Simulation summary

GGA-PBEsol predicts that oxygen-site nitrogen (NO) (next to 3 Mg and 3 Zn) in ZnMg2O3 (P-3m1, trigonal) (+3% biaxial strain in the (0001) plane (cubic {111}), 1 in 12 substituted) has a total spin moment per cell of 1 Bohr magnetons.